Computed values

Crystal; Space group; Case; Theory; Calculated VBM–CBM gap [eV]
Si₂CSn; Pmm2; pressurized to 1.5 GPa; v2-sregTM; 0.00
Pt₂NiAgAl₆; P3m1; -; hybrid DFT (HSE06); 0.00